AlWO4 [C2/m, monoclinic], 2p3/2 core orbital of aluminum | HSE06 | VBM-referenced binding energy (BE) 72.28 eV
sulvanite-type Cu3VTe4 [P-43m], Te 3d core level, reference: NiTe2, in space group 164 | r2SCAN | VBM-referenced binding energy (BE) 572.55 eV | core-level ΔE_b -0.07 eV | core-level binding energy shift due to initial-state effects -0.83 eV | final-state contribution to the core-level shift 0.77 eV
ordered In0.25Al0.75N [Cm, monoclinic], 2p core orbital of aluminum, reference: aluminium, in space group 225 | r2SCAN | VBM-referenced binding energy (BE) 71.94 eV | core-level ΔE_b -0.76 eV | core-level binding energy shift due to initial-state effects -2.51 eV | final-state contribution to the core-level shift 1.74 eV
Ba2V2O7 [P-1, triclinic], 2p core orbital of vanadium, reference: vanadium, in space group 229 | r2SCAN | VBM-referenced binding energy (BE) 514.18 eV | core-level ΔE_b 2.08 eV | core-level binding energy shift due to initial-state effects -0.23 eV | final-state contribution to the core-level shift 2.31 eV
Zn4Te3Se [P-43m], Te 3d5/2 core level | HSE06 | VBM-referenced binding energy (BE) 569.04 eV
tetragonal scheelite BiVO4 [I41/a, tetragonal], 2p core orbital of vanadium, reference: vanadium, in space group 229 | r2SCAN | VBM-referenced binding energy (BE) 514.50 eV | core-level ΔE_b 2.40 eV | core-level binding energy shift due to initial-state effects 0.92 eV | final-state contribution to the core-level shift 1.47 eV
stannite Cu2CdSnTe4, 3d core orbital of tin, reference: white tin, in space group 141 | r2SCAN | VBM-referenced binding energy (BE) 486.00 eV | core-level ΔE_b 1.10 eV | core-level binding energy shift due to initial-state effects 0.72 eV | final-state contribution to the core-level shift 0.38 eV
γ-Ca2GeO4, 2p core orbital of calcium, reference: calcium, in space group 225 | r2SCAN | VBM-referenced binding energy (BE) 343.77 eV | core-level ΔE_b -2.43 eV | core-level binding energy shift due to initial-state effects -5.37 eV | final-state contribution to the core-level shift 2.94 eV
Sr3Cu3(PO4)4 [P21/c, monoclinic], 3d5/2 core orbital of strontium | HSE06 | VBM-referenced binding energy (BE) 129.86 eV
pseudowollastonite-type SrGeO3 [C2/c, monoclinic], 1s core orbital of oxygen, reference: IrO2, in space group 136 | r2SCAN | VBM-referenced binding energy (BE) 528.42 eV | core-level ΔE_b -1.58 eV | core-level binding energy shift due to initial-state effects -3.76 eV | final-state contribution to the core-level shift 2.18 eV
zinc-blende MgTe, 2p3/2 core orbital of magnesium | HSE06 | VBM-referenced binding energy (BE) 49.31 eV
monoclinic BaBiO3 [C2/m, monoclinic], 1s core orbital of oxygen, reference: IrO2, in space group 136 | r2SCAN | VBM-referenced binding energy (BE) 528.46 eV | core-level ΔE_b -1.54 eV | core-level binding energy shift due to initial-state effects -2.15 eV | final-state contribution to the core-level shift 0.61 eV